| Crystal | Case | Method | Remark | Eth (thermochemical, 0 K) [eV] |
|---|---|---|---|---|
| gas-phase ion-pair formation e⁻ + YH(OMe)2 → Y(OMe)2⁺ + H⁻ + e⁻ | - | B2GP-PLYP-D3(BJ)//ωB97X-D3(BJ) | not checked against measurements | 7.76 |
| the gas-phase ion-pair formation e⁻ + SiHFBr2 → SiHBr2⁺ + F⁻ + e⁻ | - | ωB97M-V//ωB97X-D3(BJ) | not checked against measurements | 10.74 |
| dissociative electron capture by gaseous CF3CHO to form the CF3⁻ anion and neutral HCO | parent molecule: trifluoroacetaldehyde | r2SCAN-D4//ωB97X-D3(BJ) | not checked against measurements | 1.73 |
| gas-phase dissociative ionization e⁻ + TaCl3(NMe2) → TaCl2(NMe2) + Cl⁺ + 2 e⁻ | - | B2GP-PLYP-D3(BJ)//ωB97X-D3(BJ) | not checked against measurements; a ground state's spin is unsure | 17.54 |
| gas-phase dissociative ionization e⁻ + HfCl3(OSiMe3) → HfCl2(OSiMe3) + Cl⁺ + 2 e⁻ | - | ωB97M-V//ωB97X-D3(BJ) | not checked against measurements | 18.32 |
| the gas-phase dissociative ionization e⁻ + SiClI → SiI + Cl⁺ + 2 e⁻ | - | PBE0-D3(BJ)//ωB97X-D3(BJ) | not checked against measurements | 17.23 |
| gas-phase electron-impact dissociative ionization GaHCl2 + e⁻ → Cl⁺ + GaHCl + 2e⁻ | - | ωB97M-V//ωB97X-D3(BJ) | not checked against measurements | 17.31 |
| gas-phase ion-pair formation e⁻ + WCp2 → WCp⁺ + Cp⁻ + e⁻ | - | ωB97M-V//ωB97X-D3(BJ) | not checked against measurements; a ground state's spin is unsure | 10.47 |
| gas-phase dissociative ionization e⁻ + RhCp(CO)(CNMe) → RhCp(CNMe) + CO⁺ + 2 e⁻ | CNMe: methyl isocyanide | B2GP-PLYP-D3(BJ)//ωB97X-D3(BJ) | not checked against measurements; a ground state's spin is unsure | 16.86 |
| gas-phase dissociative ionization e⁻ + AlMe2(CH2Ph) → AlMe(CH2Ph) + CH3⁺ + 2 e⁻ | - | B2GP-PLYP-D3(BJ)//ωB97X-D3(BJ) | not checked against measurements | 13.23 |
| F-loss channel forming BF(NH2)⁻ in DEA to gaseous BF2(NH2) | - | r2SCAN-D4//ωB97X-D3(BJ) | not checked against measurements | 6.91 |
| Co(CO)(NO)⁺ + PH3 + 2e⁻ channel in electron ionization of gas-phase Co(CO)(NO)(PH3) | - | ωB97M-V//ωB97X-D3(BJ) | not checked against measurements; unsure, as CCSD(T) disagrees; spin-contaminated | 8.26 |
| the gas-phase dissociative electron attachment e⁻ + SeH(SMe) → SeH + SMe⁻ | - | B2GP-PLYP-D3(BJ)//ωB97X-D3(BJ) | not checked against measurements | 0.55 |
| gas-phase dissociative ionization e⁻ + Al(allyl)3 → Al(allyl)2⁺ + allyl + 2 e⁻ | - | ωB97M-V//ωB97X-D3(BJ) | not checked against measurements | 8.51 |
| the gas-phase dissociative electron attachment e⁻ + HfCl3(NEtMe) → HfCl2(NEtMe)⁻ + Cl | - | B2GP-PLYP-D3(BJ)//ωB97X-D3(BJ) | not checked against measurements | 4.54 |
| the gas-phase dissociative electron attachment e⁻ + HNCO → NCO + H⁻ | parent molecule: isocyanic acid | B2GP-PLYP-D3(BJ)//ωB97X-D3(BJ) | not checked against measurements | 4.22 |